Relaxed structures from a DFT study of a neutral Si atom on C's site in H-covered diamond(001)-2×1

They can include metastable forms and reference structures, such as a clean host or a free molecule. Learned potentials proposed many of the starting structures, and made any amorphous part.

A slab (C223H32Si), relaxed in r2SCAN+rVV10 with the first 48 atoms held:
256
Lattice="10.0618 0 0 0 10.0618 0 0 0 25" pbc="T T F"
H 1.184 0 6
H 3.847 0 6
H 6.215 0 6
H 8.878 0 6
H 1.184 2.515 6
H 3.847 2.515 6
H 6.215 2.515 6
H 8.878 2.515 6
H 1.184 5.031 6
H 3.847 5.031 6
H 6.215 5.031 6
H 8.878 5.031 6
H 1.184 7.546 6
H 3.847 7.546 6
H 6.215 7.546 6
H 8.878 7.546 6
C 0.8 0 7.01
C 4.231 0 7.01
C 5.831 0 7.01
C 9.262 0 7.01
C 0.8 2.515 7.01
C 4.231 2.515 7.01
C 5.831 2.515 7.01
C 9.262 2.515 7.01
C 0.8 5.031 7.01
C 4.231 5.031 7.01
C 5.831 5.031 7.01
C 9.262 5.031 7.01
C 0.8 7.546 7.01
C 4.231 7.546 7.01
C 5.831 7.546 7.01
C 9.262 7.546 7.01
C 1.258 1.258 7.785
C 3.773 1.258 7.785
C 6.289 1.258 7.785
C 8.804 1.258 7.785
C 1.258 3.773 7.785
C 3.773 3.773 7.785
C 6.289 3.773 7.785
C 8.804 3.773 7.785
C 1.258 6.289 7.785
C 3.773 6.289 7.785
C 6.289 6.289 7.785
C 8.804 6.289 7.785
C 1.258 8.804 7.785
C 3.773 8.804 7.785
C 6.289 8.804 7.785
C 8.804 8.804 7.785
C 2.516 1.257 8.624
C 7.546 1.257 8.623
C 2.515 3.773 8.624
C 7.546 3.773 8.623
C 2.515 6.289 8.624
C 7.546 6.289 8.623
C 2.515 8.804 8.624
C 7.546 8.804 8.622
C 0 1.257 8.782
C 5.031 1.257 8.782
C 0 3.773 8.782
C 5.031 3.773 8.782
C 0 6.289 8.782
C 5.031 6.289 8.782
C 0 8.804 8.781
C 5.03 8.804 8.781
C 2.515 -0.001 9.547
C 2.515 2.515 9.547
C 7.546 2.515 9.545
C 2.515 5.031 9.547
C 7.546 5.032 9.545
C 2.515 7.547 9.547
C 7.546 7.549 9.544
C 7.546 10.06 9.544
C 5.031 -0.001 9.633
C 0 2.515 9.633
C 5.031 2.515 9.633
C 0 5.031 9.633
C 5.031 5.031 9.633
C 0 7.547 9.633
C 5.031 7.547 9.633
C 0 10.061 9.633
C 3.761 -0.001 10.482
C 1.269 2.515 10.481
C 3.762 2.515 10.481
C 6.301 2.514 10.479
C 8.791 2.514 10.48
C 1.269 5.032 10.481
C 3.762 5.032 10.482
C 6.301 5.032 10.479
C 8.791 5.032 10.48
C 1.27 7.547 10.482
C 3.761 7.547 10.482
C 6.302 7.549 10.479
C 8.791 7.549 10.479
C 1.27 10.061 10.482
C 6.302 10.06 10.479
C 8.791 10.06 10.479
C 1.27 1.256 11.371
C 3.761 1.256 11.371
C 6.304 1.253 11.366
C 8.789 1.253 11.366
C 1.27 3.773 11.37
C 3.761 3.773 11.37
C 6.303 3.773 11.368
C 8.79 3.773 11.368
C 1.27 6.291 11.371
C 3.761 6.291 11.371
C 6.304 6.294 11.366
C 8.789 6.294 11.366
C 1.271 8.804 11.375
C 3.76 8.804 11.375
C 6.302 8.804 11.372
C 8.791 8.804 11.372
C 2.515 1.257 12.266
C 5.038 1.251 12.251
C 7.546 1.255 12.262
C 10.054 1.251 12.251
C 2.515 3.773 12.263
C 5.035 3.773 12.253
C 7.546 3.773 12.263
C 10.058 3.773 12.253
C 2.515 6.29 12.266
C 5.038 6.295 12.251
C 7.546 6.291 12.262
C 10.054 6.295 12.251
C 0.001 8.804 12.263
C 2.516 8.804 12.27
C 5.03 8.804 12.263
C 7.546 8.804 12.265
C 7.546 0 13.149
C 2.515 2.515 13.147
C 5.043 2.5 13.138
C 7.546 2.513 13.148
C 10.05 2.5 13.138
C 2.515 5.031 13.147
C 5.043 5.046 13.138
C 7.546 5.034 13.147
C 10.05 5.046 13.138
C 7.546 7.547 13.149
C -0.001 -0.001 13.157
C 2.515 0.001 13.157
C 5.032 -0.001 13.157
C -0.001 7.547 13.157
C 2.515 7.545 13.157
C 5.032 7.547 13.157
C 6.302 0 14.044
C 8.791 0 14.044
C 1.244 2.504 14.02
C 3.787 2.504 14.02
C 6.307 2.512 14.042
C 8.786 2.512 14.042
C 1.244 5.043 14.02
C 3.787 5.043 14.02
C 6.307 5.034 14.042
C 8.786 5.034 14.042
C 6.302 7.547 14.044
C 8.79 7.547 14.043
C 1.272 0 14.052
C 3.759 0 14.052
C 1.272 7.546 14.052
C 3.759 7.547 14.052
C 1.144 3.773 14.846
C 3.886 3.773 14.846
C 1.266 1.256 14.947
C 3.764 1.256 14.947
C 6.303 1.257 14.935
C 8.789 1.257 14.935
C 6.323 3.773 14.94
C 8.77 3.773 14.94
C 1.266 6.29 14.947
C 3.764 6.29 14.947
C 6.303 6.289 14.935
C 8.789 6.289 14.935
C 1.271 8.804 14.945
C 3.76 8.804 14.945
C 6.302 8.804 14.932
C 8.791 8.804 14.932
C 5.035 1.256 15.783
C 10.058 1.256 15.783
C 5.07 3.773 15.774
C 10.023 3.773 15.775
C 5.035 6.29 15.783
C 10.058 6.29 15.783
C 5.034 8.804 15.778
C 10.059 8.804 15.778
C 2.515 1.224 15.921
C 7.546 1.257 15.876
Si 2.515 3.773 15.936
C 7.546 3.773 15.875
C 2.515 6.322 15.921
C 7.546 6.29 15.876
C 2.515 8.804 15.902
C 7.546 8.804 15.871
C 5.037 2.508 16.644
C 10.056 2.508 16.644
C 5.037 5.038 16.644
C 10.056 5.038 16.644
C 5.038 7.548 16.633
C 10.054 7.548 16.633
C 5.038 10.06 16.633
C 10.055 10.06 16.633
C 7.546 2.515 16.803
C 7.546 5.031 16.803
C 2.515 7.567 16.828
C 7.546 7.551 16.797
C 2.515 10.042 16.828
C 7.546 10.057 16.796
C 2.515 2.372 16.983
C 2.515 5.174 16.983
C 6.214 2.512 17.622
C 8.879 2.512 17.622
C 6.214 5.035 17.622
C 8.879 5.035 17.622
C 1.149 7.552 17.64
C 3.882 7.552 17.639
C 6.216 7.551 17.611
C 8.876 7.551 17.612
C 1.149 10.056 17.639
C 3.882 10.056 17.639
C 6.217 10.057 17.612
C 8.876 10.057 17.611
C 1.143 2.481 17.694
C 3.888 2.481 17.694
C 1.143 5.066 17.694
C 3.888 5.066 17.694
C 5.886 1.245 18.436
C 9.207 1.245 18.436
C 5.869 3.773 18.439
C 9.224 3.773 18.439
C 5.886 6.301 18.436
C 9.207 6.301 18.436
C 0.787 8.804 18.441
C 4.244 8.804 18.441
C 5.867 8.804 18.426
C 9.226 8.804 18.426
C 0.751 1.234 18.478
C 4.28 1.235 18.478
C 0.783 3.773 18.477
C 4.248 3.773 18.477
C 0.751 6.312 18.478
C 4.28 6.312 18.478
H 6.346 1.239 19.429
H 8.746 1.239 19.429
H 6.318 3.773 19.437
H 8.775 3.773 19.437
H 6.346 6.307 19.429
H 8.746 6.307 19.429
H 6.306 8.804 19.429
H 8.786 8.804 19.429
H 1.166 1.215 19.491
H 3.864 1.215 19.491
H 1.185 3.773 19.496
H 3.846 3.773 19.496
H 1.166 6.331 19.491
H 3.865 6.331 19.491
H 1.208 8.804 19.452
H 3.823 8.804 19.452

A slab (C223H32Si), relaxed in r2SCAN+rVV10 with the first 48 atoms held:
256
Lattice="10.0618 0 0 0 10.0618 0 0 0 25" pbc="T T F"
H 1.184 0 6
H 3.847 0 6
H 6.215 0 6
H 8.878 0 6
H 1.184 2.515 6
H 3.847 2.515 6
H 6.215 2.515 6
H 8.878 2.515 6
H 1.184 5.031 6
H 3.847 5.031 6
H 6.215 5.031 6
H 8.878 5.031 6
H 1.184 7.546 6
H 3.847 7.546 6
H 6.215 7.546 6
H 8.878 7.546 6
C 0.8 0 7.01
C 4.231 0 7.01
C 5.831 0 7.01
C 9.262 0 7.01
C 0.8 2.515 7.01
C 4.231 2.515 7.01
C 5.831 2.515 7.01
C 9.262 2.515 7.01
C 0.8 5.031 7.01
C 4.231 5.031 7.01
C 5.831 5.031 7.01
C 9.262 5.031 7.01
C 0.8 7.546 7.01
C 4.231 7.546 7.01
C 5.831 7.546 7.01
C 9.262 7.546 7.01
C 1.258 1.258 7.785
C 3.773 1.258 7.785
C 6.289 1.258 7.785
C 8.804 1.258 7.785
C 1.258 3.773 7.785
C 3.773 3.773 7.785
C 6.289 3.773 7.785
C 8.804 3.773 7.785
C 1.258 6.289 7.785
C 3.773 6.289 7.785
C 6.289 6.289 7.785
C 8.804 6.289 7.785
C 1.258 8.804 7.785
C 3.773 8.804 7.785
C 6.289 8.804 7.785
C 8.804 8.804 7.785
C 2.515 1.257 8.624
C 7.546 1.257 8.624
C 2.515 3.773 8.624
C 7.546 3.773 8.624
C 2.515 6.289 8.624
C 7.546 6.289 8.624
C 2.516 8.804 8.623
C 7.546 8.804 8.623
C 0 1.257 8.781
C 5.031 1.257 8.782
C 0 3.773 8.781
C 5.031 3.773 8.782
C 0 6.289 8.781
C 5.031 6.289 8.782
C 0 8.804 8.779
C 5.031 8.804 8.782
C 2.515 2.515 9.547
C 7.547 2.515 9.547
C 2.515 5.031 9.547
C 7.547 5.031 9.547
C 2.515 7.547 9.547
C 7.547 7.547 9.547
C 2.515 10.061 9.547
C 7.547 10.061 9.547
C 5.031 -0.001 9.634
C 0 2.515 9.632
C 5.031 2.515 9.634
C 0 5.032 9.632
C 5.031 5.031 9.634
C 0 7.549 9.63
C 5.031 7.547 9.634
C 0 10.059 9.63
C 1.267 2.514 10.48
C 3.761 2.515 10.482
C 6.301 2.515 10.482
C 8.794 2.514 10.48
C 1.268 5.032 10.48
C 3.761 5.032 10.482
C 6.301 5.032 10.482
C 8.794 5.032 10.48
C 1.267 7.549 10.479
C 3.762 7.548 10.482
C 6.3 7.548 10.482
C 8.795 7.549 10.479
C 1.267 10.059 10.479
C 3.762 10.061 10.482
C 6.3 10.061 10.482
C 8.795 10.059 10.479
C 1.267 1.252 11.366
C 3.759 1.255 11.371
C 6.303 1.255 11.371
C 8.795 1.252 11.366
C 1.268 3.773 11.369
C 3.759 3.773 11.371
C 6.303 3.773 11.371
C 8.794 3.773 11.369
C 1.267 6.295 11.366
C 3.759 6.291 11.371
C 6.303 6.291 11.371
C 8.795 6.294 11.366
C 1.27 8.804 11.372
C 3.76 8.804 11.374
C 6.301 8.804 11.374
C 8.792 8.804 11.372
C 2.506 1.25 12.255
C 7.555 1.25 12.255
C 0 1.254 12.258
C 5.031 1.256 12.261
C 0 3.773 12.26
C 2.51 3.773 12.258
C 5.031 3.773 12.26
C 7.551 3.773 12.258
C 0 6.292 12.258
C 2.506 6.297 12.255
C 5.031 6.29 12.261
C 7.555 6.297 12.255
C 0 8.804 12.262
C 2.515 8.804 12.267
C 5.031 8.804 12.265
C 7.547 8.804 12.267
C 2.5 2.498 13.13
C 7.561 2.498 13.13
C 2.5 5.049 13.13
C 7.561 5.049 13.13
C 5.031 0 13.162
C 0 2.512 13.156
C 5.031 2.515 13.153
C 0 5.034 13.156
C 5.031 5.032 13.153
C 0 7.548 13.158
C 2.513 7.549 13.151
C 5.031 7.546 13.162
C 7.549 7.549 13.151
C 0 10.061 13.158
C 2.513 10.06 13.151
C 7.548 10.06 13.151
C 1.267 2.511 14.044
C 3.727 2.5 14.02
C 6.335 2.5 14.02
C 8.795 2.511 14.044
C 1.267 5.036 14.044
C 3.727 5.046 14.02
C 6.335 5.046 14.02
C 8.795 5.036 14.043
C 1.272 7.548 14.047
C 3.757 7.548 14.05
C 8.79 7.548 14.047
C 1.272 10.06 14.047
C 3.757 10.06 14.05
C 6.305 10.06 14.05
C 8.79 10.06 14.047
C 6.305 7.548 14.05
C 3.606 3.773 14.843
C 6.456 3.773 14.843
C 1.27 1.255 14.938
C 3.754 1.251 14.945
C 6.308 1.251 14.945
C 8.792 1.255 14.938
C 1.25 3.773 14.941
C 8.812 3.773 14.941
C 1.27 6.291 14.939
C 3.754 6.295 14.945
C 6.308 6.295 14.945
C 8.792 6.291 14.938
C 1.272 8.804 14.939
C 3.759 8.804 14.943
C 6.303 8.804 14.943
C 8.79 8.804 14.939
C 5.031 1.211 15.801
C 0 1.256 15.777
C 0 3.773 15.774
Si 5.031 3.773 15.784
C 0 6.291 15.777
C 5.031 6.335 15.801
C 0 8.804 15.777
C 5.031 8.804 15.789
C 2.514 1.254 15.892
C 7.548 1.254 15.892
C 2.475 3.773 15.883
C 7.586 3.773 15.883
C 2.514 6.293 15.892
C 7.548 6.293 15.892
C 2.515 8.804 15.89
C 7.546 8.804 15.89
C 0 -0.001 16.63
C 0 2.514 16.628
C 0 5.033 16.628
C 0 7.547 16.63
C 5.031 7.57 16.642
C 5.031 10.038 16.642
C 5.031 2.365 16.747
C 5.031 5.182 16.747
C 2.509 2.506 16.826
C 7.552 2.506 16.826
C 2.509 5.041 16.826
C 7.552 5.041 16.826
C 2.514 7.549 16.82
C 7.547 7.549 16.82
C 2.514 10.059 16.82
C 7.547 10.059 16.82
C 1.164 2.513 17.622
C 8.897 2.513 17.622
C 1.164 5.034 17.622
C 8.897 5.034 17.622
C 1.167 7.548 17.623
C 8.895 7.548 17.623
C 3.861 7.556 17.641
C 6.2 7.556 17.641
C 1.167 10.061 17.623
C 3.861 10.053 17.641
C 6.2 10.053 17.641
C 8.895 10.061 17.623
C 3.85 2.477 17.693
C 6.212 2.477 17.693
C 3.85 5.07 17.693
C 6.212 5.07 17.693
C 0.81 1.256 18.434
C 9.252 1.256 18.434
C 0.811 3.773 18.431
C 9.251 3.773 18.431
C 0.81 6.29 18.434
C 9.252 6.29 18.434
C 0.811 8.804 18.434
C 4.215 8.804 18.446
C 5.846 8.804 18.446
C 9.251 8.804 18.434
C 4.206 1.219 18.507
C 5.856 1.219 18.507
C 4.221 3.773 18.472
C 5.841 3.773 18.472
C 4.206 6.327 18.507
C 5.856 6.327 18.507
H 1.242 1.258 19.439
H 8.819 1.258 19.44
H 1.242 3.773 19.437
H 8.82 3.773 19.437
H 1.242 6.289 19.44
H 8.819 6.289 19.44
H 1.242 8.804 19.44
H 8.819 8.804 19.441
H 3.777 1.162 19.514
H 6.284 1.162 19.514
H 3.803 3.773 19.483
H 6.259 3.773 19.483
H 3.777 6.384 19.514
H 6.284 6.384 19.514
H 3.788 8.804 19.453
H 6.274 8.804 19.454

A slab (C223H32Si), relaxed in r2SCAN+rVV10 with the first 48 atoms held:
256
Lattice="10.0618 0 0 0 10.0618 0 0 0 25" pbc="T T F"
H 1.184 0 6
H 3.847 0 6
H 6.215 0 6
H 8.878 0 6
H 1.184 2.515 6
H 3.847 2.515 6
H 6.215 2.515 6
H 8.878 2.515 6
H 1.184 5.031 6
H 3.847 5.031 6
H 6.215 5.031 6
H 8.878 5.031 6
H 1.184 7.546 6
H 3.847 7.546 6
H 6.215 7.546 6
H 8.878 7.546 6
C 0.8 0 7.01
C 4.231 0 7.01
C 5.831 0 7.01
C 9.262 0 7.01
C 0.8 2.515 7.01
C 4.231 2.515 7.01
C 5.831 2.515 7.01
C 9.262 2.515 7.01
C 0.8 5.031 7.01
C 4.231 5.031 7.01
C 5.831 5.031 7.01
C 9.262 5.031 7.01
C 0.8 7.546 7.01
C 4.231 7.546 7.01
C 5.831 7.546 7.01
C 9.262 7.546 7.01
C 1.258 1.258 7.785
C 3.773 1.258 7.785
C 6.289 1.258 7.785
C 8.804 1.258 7.785
C 1.258 3.773 7.785
C 3.773 3.773 7.785
C 6.289 3.773 7.785
C 8.804 3.773 7.785
C 1.258 6.289 7.785
C 3.773 6.289 7.785
C 6.289 6.289 7.785
C 8.804 6.289 7.785
C 1.258 8.804 7.785
C 3.773 8.804 7.785
C 6.289 8.804 7.785
C 8.804 8.804 7.785
C 2.515 1.257 8.624
C 7.547 1.257 8.623
C 2.515 3.774 8.624
C 7.547 3.774 8.623
C 2.515 6.289 8.625
C 7.548 6.29 8.623
C 2.515 8.803 8.624
C 7.548 8.803 8.623
C 5.031 1.257 8.782
C 10.06 1.257 8.781
C 5.031 3.774 8.782
C 10.06 3.774 8.781
C 5.031 6.289 8.783
C 10.059 6.291 8.78
C 5.031 8.803 8.783
C 10.059 8.802 8.78
C 2.514 2.515 9.546
C 7.548 2.515 9.546
C 2.514 5.033 9.547
C 7.549 5.036 9.543
C 7.547 7.546 9.549
C 2.514 10.059 9.547
C 7.549 10.056 9.543
C 5.033 2.515 9.634
C 10.059 2.515 9.632
C 5.032 5.033 9.634
C 10.058 5.037 9.629
C 2.515 7.546 9.55
C 5.031 7.546 9.637
C 10.06 7.546 9.635
C 5.032 10.06 9.634
C 10.058 10.056 9.629
C 1.264 2.515 10.477
C 3.762 2.515 10.481
C 6.306 2.515 10.477
C 8.793 2.515 10.484
C 1.26 5.039 10.474
C 3.762 5.033 10.484
C 6.309 5.039 10.474
C 8.793 5.034 10.483
C 1.267 7.546 10.486
C 3.762 7.546 10.488
C 6.301 7.546 10.486
C 8.793 7.546 10.486
C 1.26 10.054 10.474
C 3.762 10.06 10.483
C 6.309 10.054 10.474
C 8.793 10.058 10.483
C 1.256 1.24 11.354
C 6.317 1.241 11.355
C 3.76 1.256 11.369
C 8.792 1.254 11.374
C 1.256 3.791 11.354
C 3.76 3.774 11.369
C 6.317 3.79 11.355
C 8.792 3.777 11.374
C 1.268 6.291 11.376
C 3.76 6.289 11.379
C 6.304 6.291 11.376
C 8.791 6.29 11.377
C 1.268 8.802 11.376
C 3.76 8.804 11.379
C 6.304 8.802 11.376
C 8.791 8.803 11.377
C 2.484 1.242 12.239
C 5.063 1.244 12.236
C 2.484 3.789 12.239
C 5.063 3.787 12.236
C 7.553 1.253 12.268
C 10.056 1.253 12.264
C 7.553 3.778 12.268
C 10.056 3.778 12.264
C -0.001 6.29 12.268
C 2.513 6.291 12.273
C 5.033 6.29 12.269
C 7.548 6.29 12.272
C -0.001 8.802 12.268
C 2.513 8.802 12.273
C 5.033 8.803 12.269
C 7.548 8.803 12.272
C 2.372 2.516 13.051
C 5.175 2.515 13.065
C 7.571 2.515 13.159
C 10.04 2.515 13.168
C 2.509 5.037 13.161
C 5.037 5.036 13.167
C 7.549 5.033 13.158
C 10.06 5.034 13.165
C 0 7.546 13.166
C 2.514 7.546 13.162
C 5.033 7.546 13.167
C 7.547 7.546 13.159
C 2.509 10.055 13.161
C 5.037 10.056 13.167
C 7.549 10.059 13.158
C 10.06 10.059 13.165
C 1.232 2.515 14.045
C 6.346 2.515 14.042
Si 3.76 2.516 14.061
C 8.792 2.515 14.052
C 1.269 5.035 14.058
C 6.306 5.035 14.056
C 8.79 5.033 14.055
C 3.757 5.073 14.072
C 1.271 7.546 14.058
C 3.76 7.546 14.062
C 6.305 7.546 14.056
C 8.79 7.546 14.055
C 3.757 10.019 14.072
C 1.269 10.058 14.058
C 6.306 10.058 14.056
C 8.79 10.06 14.055
C 6.308 1.252 14.948
C 8.791 1.256 14.947
C 6.307 3.779 14.948
C 8.791 3.775 14.947
C 6.305 6.291 14.949
C 8.79 6.29 14.947
C 6.305 8.802 14.949
C 8.791 8.803 14.947
C 1.266 1.25 14.952
C 1.266 3.781 14.952
C 1.27 6.291 14.952
C 3.761 6.313 14.952
C 1.27 8.801 14.952
C 3.761 8.78 14.952
C 3.75 1.112 15.06
C 3.75 3.919 15.06
C 5.047 1.228 15.824
C 10.06 1.255 15.79
C 5.047 3.803 15.824
C 10.06 3.776 15.79
C 5.037 6.295 15.797
C 10.06 6.29 15.79
C 5.037 8.798 15.797
C 10.06 8.803 15.79
C 2.502 1.223 15.94
C 7.547 1.255 15.895
C 2.502 3.808 15.94
C 7.547 3.776 15.895
C 2.511 6.296 15.908
C 7.547 6.29 15.895
C 2.511 8.797 15.908
C 7.547 8.803 15.895
C 0 2.515 16.641
C 10.06 5.034 16.645
C 10.058 7.546 16.643
C 10.06 10.058 16.645
C 5.035 2.515 16.655
C 5.053 5.047 16.67
C 5.037 7.546 16.65
C 5.053 10.046 16.67
C 2.516 2.516 16.844
C 7.547 2.515 16.821
C 7.549 5.034 16.826
C 2.511 7.546 16.836
C 7.546 7.546 16.822
C 7.549 10.059 16.826
C 2.499 5.048 16.86
C 2.499 10.045 16.86
C 1.164 2.515 17.642
C 3.867 2.515 17.648
C 6.205 2.515 17.641
C 8.891 2.515 17.629
C 8.89 5.033 17.632
C 1.159 7.546 17.644
C 3.867 7.546 17.645
C 6.205 7.546 17.641
C 8.887 7.546 17.631
C 8.89 10.06 17.632
C 1.157 5.041 17.653
C 3.868 5.038 17.655
C 6.212 5.041 17.655
C 1.157 10.052 17.653
C 3.868 10.055 17.655
C 6.212 10.051 17.655
C 9.242 1.258 18.442
C 9.242 3.773 18.442
C 9.236 6.291 18.445
C 9.236 8.802 18.445
C 0.801 1.256 18.453
C 4.227 1.256 18.459
C 5.852 1.256 18.456
C 0.801 3.775 18.453
C 4.227 3.775 18.459
C 5.852 3.775 18.456
C 0.793 6.293 18.458
C 4.227 6.294 18.462
C 5.855 6.296 18.463
C 0.793 8.8 18.458
C 4.227 8.799 18.462
C 5.855 8.797 18.463
H 8.805 1.259 19.446
H 8.805 3.772 19.446
H 8.796 6.291 19.447
H 8.796 8.801 19.447
H 1.225 1.259 19.462
H 3.801 1.259 19.468
H 6.282 1.263 19.463
H 1.225 3.771 19.462
H 3.801 3.772 19.468
H 6.282 3.768 19.463
H 1.218 6.297 19.467
H 3.798 6.3 19.469
H 6.283 6.31 19.47
H 1.218 8.795 19.467
H 3.798 8.793 19.469
H 6.283 8.783 19.47

A slab (C223H32Si), relaxed in r2SCAN+rVV10 with the first 48 atoms held:
256
Lattice="10.0618 0 0 0 10.0618 0 0 0 25" pbc="T T F"
H 1.184 0 6
H 3.847 0 6
H 6.215 0 6
H 8.878 0 6
H 1.184 2.515 6
H 3.847 2.515 6
H 6.215 2.515 6
H 8.878 2.515 6
H 1.184 5.031 6
H 3.847 5.031 6
H 6.215 5.031 6
H 8.878 5.031 6
H 1.184 7.546 6
H 3.847 7.546 6
H 6.215 7.546 6
H 8.878 7.546 6
C 0.8 0 7.01
C 4.231 0 7.01
C 5.831 0 7.01
C 9.262 0 7.01
C 0.8 2.515 7.01
C 4.231 2.515 7.01
C 5.831 2.515 7.01
C 9.262 2.515 7.01
C 0.8 5.031 7.01
C 4.231 5.031 7.01
C 5.831 5.031 7.01
C 9.262 5.031 7.01
C 0.8 7.546 7.01
C 4.231 7.546 7.01
C 5.831 7.546 7.01
C 9.262 7.546 7.01
C 1.258 1.258 7.785
C 3.773 1.258 7.785
C 6.289 1.258 7.785
C 8.804 1.258 7.785
C 1.258 3.773 7.785
C 3.773 3.773 7.785
C 6.289 3.773 7.785
C 8.804 3.773 7.785
C 1.258 6.289 7.785
C 3.773 6.289 7.785
C 6.289 6.289 7.785
C 8.804 6.289 7.785
C 1.258 8.804 7.785
C 3.773 8.804 7.785
C 6.289 8.804 7.785
C 8.804 8.804 7.785
C 2.504 1.246 8.61
C 7.548 1.257 8.628
C 2.516 3.773 8.621
C 7.547 3.773 8.63
C 2.504 6.301 8.61
C 7.548 6.289 8.628
C 2.514 8.804 8.627
C 7.547 8.804 8.628
C 5.052 1.246 8.771
C -0.001 1.257 8.786
C 0 3.773 8.788
C 5.034 3.773 8.782
C -0.001 6.289 8.786
C 5.052 6.3 8.771
C 0 8.804 8.786
C 5.035 8.804 8.785
C 2.504 2.483 9.524
C 2.504 5.063 9.524
C 0 -0.001 9.641
C 7.549 -0.001 9.555
C 5.047 2.488 9.615
C 7.549 2.514 9.557
C 10.06 2.514 9.642
C 7.549 5.032 9.557
C 10.06 5.033 9.642
C 5.047 5.059 9.615
C 0 7.547 9.641
C 7.549 7.547 9.555
C 2.513 7.553 9.552
C 5.037 7.552 9.64
C 2.513 10.055 9.552
C 5.037 10.056 9.64
C 3.754 2.372 10.39
C 3.754 5.175 10.39
C 8.794 -0.001 10.493
C 1.263 2.509 10.494
C 6.307 2.511 10.497
C 8.794 2.515 10.496
C 1.263 5.038 10.494
C 6.307 5.036 10.497
C 8.794 5.032 10.496
C 1.268 7.549 10.493
C 6.304 7.549 10.494
C 8.794 7.547 10.493
C 3.764 7.57 10.496
C 3.764 10.038 10.496
C 1.268 10.059 10.492
C 6.304 10.059 10.494
C 3.76 1.216 11.375
C 1.267 1.254 11.387
C 6.306 1.254 11.388
C 8.793 1.256 11.387
C 1.23 3.773 11.401
Si 3.765 3.773 11.389
C 6.347 3.773 11.403
C 8.794 3.773 11.392
C 1.267 6.292 11.387
C 3.76 6.331 11.375
C 6.306 6.292 11.388
C 8.793 6.29 11.387
C 1.27 8.804 11.386
C 3.763 8.804 11.384
C 6.305 8.804 11.387
C 8.793 8.804 11.386
C 2.509 1.251 12.284
C 5.039 1.252 12.279
C 7.55 1.255 12.284
C 10.06 1.255 12.28
C 7.573 3.773 12.285
C 10.04 3.773 12.278
C 2.509 6.295 12.284
C 5.039 6.294 12.279
C 7.551 6.291 12.284
C 10.06 6.291 12.28
C 0 8.804 12.278
C 2.515 8.804 12.282
C 5.034 8.804 12.278
C 7.549 8.804 12.283
C 2.372 3.773 12.393
C 5.178 3.773 12.384
C 2.485 2.5 13.205
C 5.065 2.501 13.211
C 7.555 2.511 13.176
C 10.057 2.511 13.182
C 2.485 5.046 13.205
C 5.065 5.046 13.211
C 7.555 5.036 13.176
C 10.057 5.036 13.182
C -0.001 7.548 13.177
C 2.513 7.548 13.171
C 5.035 7.548 13.177
C 7.549 7.548 13.171
C -0.001 10.06 13.177
C 2.513 10.06 13.171
C 5.035 10.06 13.177
C 7.549 10.06 13.171
C 3.759 0 14.065
C 1.258 2.497 14.092
C 3.759 2.514 14.076
C 6.321 2.498 14.09
C 8.791 2.511 14.071
C 1.258 5.049 14.092
C 3.759 5.032 14.076
C 6.321 5.048 14.09
C 8.791 5.035 14.071
C 1.27 7.549 14.069
C 3.759 7.547 14.065
C 6.308 7.548 14.069
C 8.791 7.548 14.067
C 1.27 10.06 14.069
C 6.308 10.06 14.069
C 8.791 10.06 14.067
C 1.262 1.249 14.971
C 6.314 1.25 14.971
C 3.76 1.256 14.961
C 8.791 1.254 14.963
C 1.267 3.773 14.968
C 3.76 3.773 14.963
C 6.31 3.773 14.968
C 8.791 3.773 14.961
C 1.262 6.297 14.971
C 3.76 6.291 14.961
C 6.314 6.297 14.971
C 8.791 6.293 14.963
C 1.27 8.804 14.959
C 3.76 8.804 14.956
C 6.305 8.804 14.958
C 8.791 8.804 14.959
C 5.034 1.255 15.8
C 10.058 1.251 15.806
C 5.034 3.773 15.8
C 10.06 3.773 15.804
C 5.034 6.291 15.8
C 10.058 6.295 15.806
C -0.001 8.804 15.8
C 5.032 8.804 15.796
C 2.514 1.255 15.909
C 7.551 1.252 15.914
C 2.514 3.773 15.909
C 7.55 3.773 15.911
C 2.514 6.292 15.909
C 7.551 6.295 15.914
C 2.516 8.804 15.904
C 7.549 8.804 15.908
C 5.032 10.06 16.65
C 5.033 2.514 16.65
C 10.06 2.514 16.654
C 5.033 5.032 16.65
C 10.06 5.033 16.654
C 5.032 7.548 16.65
C 10.06 7.549 16.656
C 10.06 10.059 16.656
C 2.516 2.515 16.834
C 7.549 2.514 16.837
C 2.516 5.032 16.834
C 7.549 5.032 16.838
C 2.516 7.548 16.834
C 7.549 7.549 16.839
C 2.516 10.06 16.834
C 7.549 10.059 16.839
C 1.169 2.515 17.644
C 3.863 2.515 17.642
C 6.2 2.515 17.643
C 8.894 2.514 17.647
C 1.169 5.032 17.644
C 3.863 5.032 17.642
C 6.2 5.032 17.643
C 8.894 5.032 17.647
C 1.169 7.548 17.644
C 3.863 7.548 17.642
C 6.2 7.548 17.643
C 8.894 7.549 17.649
C 1.169 10.06 17.644
C 3.863 10.061 17.642
C 6.2 10.061 17.643
C 8.894 10.059 17.649
C 0.814 1.257 18.454
C 4.219 1.257 18.452
C 5.843 1.257 18.453
C 9.251 1.257 18.457
C 0.813 3.773 18.454
C 4.22 3.773 18.452
C 5.843 3.773 18.453
C 9.252 3.773 18.456
C 0.814 6.289 18.454
C 4.219 6.289 18.452
C 5.843 6.29 18.453
C 9.252 6.29 18.457
C 0.815 8.804 18.457
C 4.219 8.804 18.453
C 5.842 8.804 18.454
C 9.252 8.804 18.461
H 1.245 1.257 19.461
H 3.789 1.257 19.459
H 6.272 1.256 19.46
H 8.824 1.257 19.465
H 1.244 3.773 19.461
H 3.789 3.773 19.459
H 6.272 3.773 19.46
H 8.823 3.773 19.464
H 1.245 6.289 19.461
H 3.789 6.29 19.459
H 6.272 6.29 19.46
H 8.824 6.289 19.465
H 1.248 8.804 19.462
H 3.788 8.804 19.459
H 6.272 8.804 19.461
H 8.825 8.804 19.469
